Computed values

With PET-OMAD-S (machine-learned potential), we obtain for Mg2TaN3 [Cmc21] (remark: without LO-TO splitting) an ω_max(Γ) of 847 cm⁻¹.
Calculations on ordered BiSeI0.5Br0.5 [Pm] (+0.8% uniaxial strain along [001]) with LDA (remark: without LO-TO splitting) yield an ω_max(Γ) of 180 cm⁻¹.
With GAM, we obtain for L12 CoPt3 (+3.6% shear strain between [110] and [001]) (remark: without LO-TO splitting) an ω_max(Γ) of 208 cm⁻¹.
With r2SCAN, we obtain for CsPbIrH6 [P3m1] (remark: without LO-TO splitting) an ω_max(Γ) of 2068 cm⁻¹.
Calculations on Ba2CaZn3O3S3 [R3] with PBEsol (remark: without LO-TO splitting) yield an ω_max(Γ) of 533 cm⁻¹.
With rVV10, we obtain for Mg2CuZnO4 [Pmm2] (remark: without LO-TO splitting) an ω_max(Γ) of 677 cm⁻¹.
With PBEsol, we obtain for Cu2PS4 [I-42m] (+2.4% biaxial strain in the (001) plane) (remark: without LO-TO splitting) an ω_max(Γ) of 511 cm⁻¹.
With PET-MAD-S 1.6 (machine-learned potential), we obtain for LaAl2Si2 [P-3m1] (+3% biaxial strain in the (0001) plane, other dimensions held) (remark: without LO-TO splitting) an ω_max(Γ) of 321 cm⁻¹.
Calculations on ordered Al0.6Ga0.4Sb0.4As0.6 [Cm] (-1% biaxial strain in the (001) plane) with PET-OMAD-S (machine-learned potential) (remark: without LO-TO splitting) yield an ω_max(Γ) of 352 cm⁻¹.
With PBEsol, we obtain for TaZrCrRu [P4mm] (remark: without LO-TO splitting) an ω_max(Γ) of 265 cm⁻¹.
Calculations on SrZnInSi2 [Imm2] with PET-OMAD-S (machine-learned potential) (remark: without LO-TO splitting) yield an ω_max(Γ) of 329 cm⁻¹.
With PBEsol, we obtain for TiZnB [P-3m1] (remark: without LO-TO splitting) an ω_max(Γ) of 977 cm⁻¹.
Calculations on HfThCl8 [I-4m2] (+0.5% biaxial strain in the (110) plane) with PBEsol (remark: without LO-TO splitting) yield an ω_max(Γ) of 344 cm⁻¹.
Calculations on TaNb2C2 [R-3m] with MACE-MPA-0 (machine-learned potential) (remark: without LO-TO splitting) yield an ω_max(Γ) of 618 cm⁻¹.
Calculations on MgHfAg4 [Cmmm] with r2SCAN (remark: without LO-TO splitting) yield an ω_max(Γ) of 231 cm⁻¹.
With r2SCAN, we obtain for ordered BeMgSe0.5Te1.5 [P-4m2] (on the lattice of Be2Mg2STe3) (remark: without LO-TO splitting) an ω_max(Γ) of 498 cm⁻¹.
With r2SCAN+D3(BJ)-ATM, we obtain for Sr6S5Se [C2/m] (remark: without LO-TO splitting) an ω_max(Γ) of 245 cm⁻¹.
With MACE-MPA-0 (machine-learned potential), we obtain for Sc2PO [R-3m] (remark: without LO-TO splitting) an ω_max(Γ) of 325 cm⁻¹.
With PET-MAD-S 1.6 (machine-learned potential), we obtain for Sn5GeSi4C2 [Cm] (+2% biaxial strain in the (001) plane, other dimensions held) (remark: without LO-TO splitting) an ω_max(Γ) of 762 cm⁻¹.
With rVV10, we obtain for β-krypton difluoride (at 0.5 GPa) (remark: without LO-TO splitting) an ω_max(Γ) of 498 cm⁻¹.
Calculations on hexagonal InFeO3 with HSE12s (remark: not the ground state; without LO-TO splitting) yield an ω_max(Γ) of 689 cm⁻¹.
With LDA, we obtain for Sn2PtSe6 [P-31m] (+0.75% biaxial strain in the (0001) plane) (remark: without LO-TO splitting) an ω_max(Γ) of 230 cm⁻¹.
Calculations on CuRh2Al [Fm-3m] with PET-OMat-S (machine-learned potential) (remark: without LO-TO splitting) yield an ω_max(Γ) of 291 cm⁻¹.
With PBEsol, we obtain for Cu2ZnGeSe2Te2 [Fmm2] (remark: without LO-TO splitting) an ω_max(Γ) of 237 cm⁻¹.
Calculations on CoCuSn2 [I-4m2] with HSE06 (remark: doubtful: the run may have ended in a false, metastable or unconverged electronic or spin state; without LO-TO splitting) yield an ω_max(Γ) of 158 cm⁻¹.
With HSE06, we obtain for titanium monoselenide [P63/mmc] (+0.5% uniaxial strain along [0001]) (remark: without LO-TO splitting) an ω_max(Γ) of 276 cm⁻¹.
Calculations on RbNaMgSe2 [I-4m2] with PBEsol (remark: without LO-TO splitting) yield an ω_max(Γ) of 277 cm⁻¹.
Calculations on Rb3ClBr2 [P-3m1] (at 0.5 GPa) with r2SCAN (remark: without LO-TO splitting) yield an ω_max(Γ) of 142 cm⁻¹.
With PBEsol, we obtain for ordered Hg0.4Zn0.6Se0.4Te0.6 [R3m] (remark: without LO-TO splitting) an ω_max(Γ) of 224 cm⁻¹.
With SevenNet-l3i5 (machine-learned potential), we obtain for ordered ZnSnS1.5Se0.5 [Cm] (remark: doubtful: it relaxed to a cell whose proportions differ from the given one's by over 8%; without LO-TO splitting) an ω_max(Γ) of 316 cm⁻¹.
With PBEsol, we obtain for dipotassium tellurate [I4/mmm] (remark: without LO-TO splitting) an ω_max(Γ) of 706 cm⁻¹.
Calculations on LaRhSi3 [I4mm] with PBEsol (remark: without LO-TO splitting) yield an ω_max(Γ) of 368 cm⁻¹.